Simulation summary

According to rev-vdW-DF2, the CHC adlayer on the Si-terminated HfSi(210) surface (b < c < a) (slab area 1.07 × 10⁻¹⁴ cm² per cell) (remark: not checked against measurements) has an average formation energy per adsorbate at a coverage of 6.5 nm⁻², relative to gas-phase CH₄ and H₂ of 3.16 eV, an average formation energy per adsorbate at a coverage of 7.5 nm⁻², relative to gas-phase CH₄ and H₂ of 3.22 eV and an average formation energy per adsorbate at a coverage of 8.4 nm⁻², relative to gas-phase CH₄ and H₂ of 3.43 eV.
According to RPBE//rev-vdW-DF2, the reaction AlH₃Br* + TiBr₃* → TiHBr₃* + AlH₂Br* on the Al-terminated Al₃Ti(110) surface (remark: this method puts whole depositions too far uphill; the program warned about an electronic state) has a reaction energy for separately adsorbed reactants and products of -0.47 eV.
At the ωB97X-D3(BJ) level, the gas-phase silylation RhCl(CO)2 + SiH2Cl2 → Rh(SiHCl2)(CO)2 + HCl shows a r_Rh–Si (new bond in product 1) of 2.26 Å, a BO_Mayer(Rh–Si) of the new bond in product 1 of 0.86, a Hirshfeld atomic charge of rhodium in product 1 of 0.06 e, a H-Cl bond length in the second product (bond formed by the reaction) of 1.28 Å and a second-product Mayer bond order for the newly created H–Cl bond of 0.99.
According to r2SCAN-D4//ωB97X-D3(BJ), the gas-phase dissociative ionization e⁻ + SiF4(thf) → SiF4⁺ + THF + 2 e⁻ (thf: tetrahydrofuran) (remark: not checked against measurements) has a thermodynamic threshold energy at 0 K of 14.99 eV.
At the r2SCAN ΔSCF on r2SCAN+rVV10 geometries level, a surface Mo atom (bonded to 10 Mo, and to Cl and Ta of the adsorbate; 0.1 Å above the adsorbate-free surface's top heavy atom; one of 2 alike) beside the adsorbed product of the step TaCl5 → TaCl4* + Cl* on clean Mo(110) (at a coverage of 0.89/nm²) (remark: its lab check passed, but had no case like this; the product may have lower forms) shows a Mo 3d5/2 core-electron binding energy (CEBE) from E_F on a scale anchored to one measured line of 227.87 eV, a ΔE_B(Mo 3d5/2) relative to the substrate line of -0.03 eV, an initial-state Mo 3d5/2 chemical shift referenced to the substrate signal of 0.12 eV and a screening component of the substrate-referenced molybdenum 3d5/2 binding-energy shift of -0.15 eV.
At the r²SCAN level, an O atom (bonded to 1 In, 1 Ga and 2 Zn; 2.85 Å from the defect) at interstitial H (charge -1; as H on metal; nearest metals Ga at 1.6 Å, Zn at 1.8 Å, Zn at 2.9 Å, Zn at 3.2 Å and Zn at 3.3 Å) in InGaZnO₄ in the amorphous state (remark: such values missed their lab check; a learned potential made the glass; the structure isn't a minimum in HSE06; usually not the lowest form at this charge) shows a ¹⁷O QCC (C_Q) of -2.29 MHz and a quadrupolar asymmetry parameter η_Q of 0.78.
At the PBE0-D3(BJ)//ωB97X-D3(BJ) level, the gas-phase dissociative ionization e⁻ + MoH2Cl3 → MoH2Cl2 + Cl⁺ + 2 e⁻ (remark: not checked against measurements) shows a thermodynamic threshold energy at 0 K of 16.28 eV.
At the r2SCAN ΔSCF on r2SCAN+rVV10 geometries level, a surface O atom (bonded to 3 Ir, and to Si of the adsorbate; 0.1 Å above the adsorbate-free surface's top heavy atom) beside intact adsorbed SiHCl3 on Ir(111)-(2×2) with 0.25 ML of O in fcc sites (at a coverage of 0.98/nm²) (remark: its lab check passed, but had no case like this; partly dissociated, with a bond stretched by over 18%; at best metastable, as a reacted form is lower) shows an O 1s core-electron binding energy (CEBE) from E_F on a scale anchored to one measured line of 530.58 eV.
According to r2SCAN+rVV10, the reaction BH* → B* + H* (decomposition of an adsorbed fragment; the group's H moves to a surface Si atom that is two bonds from its site) bridging the two atoms of one dimer (Si and Si) on otherwise uncovered Si₀.₅Ge₀.₅(001)-2×1, commensurate with the silicon lattice at −2.0% strain (slab model with a 2.36 nm² lateral cell) (remark: one random arrangement of the alloy) has a ZPE correction to E_a of -0.10 eV and a zero-point correction to ΔE_rxn of -0.02 eV.
According to r2SCAN+rVV10, dimethylaluminium chloride adsorbed on adsorbate-free Ru(0001) (adsorbed without dissociation, 0.99/nm²) (remark: at best metastable, as a reacted form is lower in r2SCAN+rVV10) has a Bader net charge on the adsorbed molecule or its fragments of 0.27 e and a ΔWF on adsorption of -0.74 eV.
According to harmonic transition-state theory on rev-vdW-DF2, the reaction NH2* + O* → NH* + OH* on Ni-terminated δ-Ni2Si(100) (axes b < a < c) (remark: this method missed its lab check on barriers; a lower minimum lies just before the saddle) has a log10 of the forward reaction rate per site in s⁻¹ at unit coverages and 200 °C of 5.3, a log10 of the forward reaction rate per site in s⁻¹ at unit coverages and 300 °C of 6.8 and a log10 of the forward reaction rate per site in s⁻¹ at unit coverages and 400 °C of 7.8.
At the r2SCAN-D4//ωB97X-D3(BJ) level, the gas-phase dissociative ionization e⁻ + SiH3(SiMe3) → SiH3 + SiMe3⁺ + 2 e⁻ (remark: not checked against measurements) shows a thermodynamic threshold energy at 0 K of 9.40 eV.
According to HSE06, an O atom (bonded to 1 Si at 1.59 Å and 1 Hf at 2.04 Å with an angle of 127°; 0.5 Å into the amorphous Hf0.5Zr0.5O2 from the interface) in a stack of a-Hf₀.₅Zr₀.₅O₂/a-SiO₂ stack (remark: one small model of the interface) has a q_IAO(O) in the ground state of -0.90 e.
According to r2SCAN+rVV10, one NO molecule in a-C:H with a hydrogen content of 36 at.% (simulation cell C₉₆H₅₄) (remark: not checked against measurements; the glass is a bond-switching model; the search can miss sites where the gas takes an electron or reacts; in some cells a lower path may be missing, or the barrier is only a lower bound for its path, or the gas reacts beyond the saddle) has an energy barrier for permeation from the gas phase to the highest saddle point on the most favourable path through the glass, median across 5 simulation cells of 1.21 eV, an E_perm incl. ZPE (top of easiest path through the glass vs. free gas, median of 5 cells) of 1.27 eV, an activation energy for diffusion, from the most stable site to the top of the easiest path through the glass (median of 5 cells) of 1.34 eV and an E_diff incl. ZPE (top of easiest path through the glass vs. lowest site, median of 5 cells) of 1.35 eV.
At the r2SCAN+rVV10 on rescaled rev-vdW-DF2 geometries level, substitutional Mg at the Si site 0.6 Å below the Co/Si-terminated CoSi(100) surface (remark: the same calculation in rev-vdW-DF2 missed its lab check on pure metals; the slab may have a lower magnetic state; the clean slab may be magnetic) shows an E_sub (Mg replacing Si, solid Mg and Si as references) of 1.11 eV.
At the r2SCAN+rVV10 with HSE06 band edges level, F_Se in wurtzite cadmium selenide (P6₃mc, No. 186) (growth conditions chosen to minimise the dopant's formation energy, chemical potentials of -3.8 eV (F) and -1.45 eV (Se) referenced to the elements) (remark: not checked against measurements) shows a formation energy at the VBM for charge state +1 of -0.10 eV, a formation energy at the VBM for charge state -1 of 3.17 eV and a formation energy (E_F = E_g/2) of 0.69 eV.
According to transition-state theory on optB88-vdW//r2SCAN+rVV10 (no better than guessing on published processes), the initial uptake of MoO2Cl2 after the inhibitor acetylacetone (enol) (100 Pa; a full layer wherever it stays) on bare Mo(110) versus amorphous Si3N4 with 4.3 NH2 and 4.3 NH per nm² (precursor at 10 Pa) (remark: r2SCAN+rVV10 missed its lab check on sticking probabilities; first steps on ideal surfaces, not a film's selectivity; one patch of a glass that a learned potential made; the limits are for a further step that takes 1 s or no time; the slab has a lower form; this approach missed its lab check on selectivity; uptake on Mo(110) is rough) has a lower bound on log10(r_uptake on Mo(110) / r_uptake on Si₃N₄) at 250 °C of 22.7, a lower bound on log10(r_uptake on Mo(110) / r_uptake on Si₃N₄) at 400 °C of 16.5, a lower bound on log10(r_uptake on Mo(110) / r_uptake on Si₃N₄) at 550 °C of 11.0, an upper estimate of log10 of the uptake rate on Mo(110) relative to Si₃N₄ at 250 °C of 27.3, an upper estimate of log10 of the uptake rate on Mo(110) relative to Si₃N₄ at 400 °C of 20.1 and an upper estimate of log10 of the uptake rate on Mo(110) relative to Si₃N₄ at 550 °C of 17.1.
According to BEEF-vdW on rescaled rev-vdW-DF2 geometries, subsurface interstitial F under the W(110) surface (the most weakly bound atom of an adsorbed layer of 5.3 F atoms/nm² (3 per cell), with the others left on the surface, most stable site up to 2.15 Å deep) (remark: the same calculation in rev-vdW-DF2 missed its lab check on pure metals) has a relative energy (on-surface fluorine taken as zero) of 5.24 eV.
At the r2SCAN+rVV10 level, Mo_4 cluster on the clean RuAl(110) surface (most stable structure located, not reacted with the substrate) (remark: this method missed its lab check; the program warned about an electronic state; the slab's magnetism may be an artefact) shows an average adatom–adatom binding energy per atom of the cluster, isolated-adatom reference (positive = attractive) of 0.32 eV, a single-atom removal energy, referenced to an isolated adatom on the surface of 0.61 eV, an E_form per atom (vs. bulk metal) of 1.15 eV, a cohesive energy per atom of the adsorbed cluster, including its bonding to the surface, vs. free atoms (positive = bound) of 4.84 eV and an energy required to break up into separate 2- and 2-atom clusters on the surface of 1.02 eV.
According to a collision-limit estimate on r2SCAN-D4//PBE0-D3(BJ), the gas-phase reaction [In(OtBu)]2 → 2 In(OtBu) (remark: not checked against measurements) has a log10 of the upper-bound first-order rate constant (s⁻¹) in the high-pressure limit at 200 °C of 3.5, a log10 of the upper-bound first-order rate constant (s⁻¹) in the high-pressure limit at 300 °C of 6.4 and a log10 of the upper-bound first-order rate constant (s⁻¹) in the high-pressure limit at 400 °C of 8.4.
At the r²SCAN level, Zn_Al in Al₇BN₈ (Cm, No. 8) (atomically ordered alloy, substitution at the 4b Wyckoff site, 4 neighbouring N atoms, average site–N distance 1.90 Å) shows a r_min(Zn–N), charge state q = +3 of 1.84 Å, a Zn dopant offset from the lattice site at q = +3 of 0.32 Å, a r_min(Zn–N), charge state q = +2 of 1.87 Å and a Zn dopant offset from the lattice site at q = +2 of 0.28 Å.
At the HISS + one-dimensional multiphonon theory with HSE06 coupling level, Na_Ga in wurtzite gallium nitride (P6₃mc, No. 186) (total magnetic moment 2 μB for q = 0 and 1 μB for q = -1) (remark: from an extrapolated curve; other routes probably dominate; depends on where the coupling is taken; such values missed their lab check badly, and real capture can be far faster) shows a direct multiphonon hole capture cross-section at room temperature, charge state -1 of 1.9e-15 cm².
At the r2SCAN+rVV10//rev-vdW-DF2 level, Ni/Si-terminated NiSi(111): SiClOC(CH₃)(CHC(CH₃)(O))* -> acac* + SiCl* (acac: acetylacetonate) (remark: not checked against measurements) shows a reaction energy for separately adsorbed reactants and products of -0.63 eV.
According to r²SCAN, Pt_Zr in tetragonal zirconia (remark: this charge state isn't settled) has a platinum Bader net charge at a total defect charge of +6 of 2.13 e.